At the PBE0-D3(BJ)/SMD//B3LYP-D4 with no outer waters level, ligand exchange between [TiO(OH)4]²⁻ and C6H5NO2 in water (yielding [TiO(C6H4NO2)(OH)3]²⁻ + H2O) (ligand, in any protonation state: picolinate) (remark: not checked against measurements, and ωB97M-V/SMD's mean absolute error on binding constants is 9.3 log units) shows a log_10 K (25 °C) of 8.0.

At the LC-ωPBE-D3(BJ)/SMD//B3LYP-D4 level, the aqueous oxidation of the Si-H bond of Si(GeH3)F2-H (a cluster model of SiGe) by HO2⁻ (3 further explicit waters, etchant at 1 mol/L, multistep oxidation) (remark: this method missed its lab check; the change with temperature is unreliable) shows a base-10 logarithm of the per-bond Eyring rate in s⁻¹ at 80 °C and an etchant concentration of 1 mol L⁻¹ of -1.8.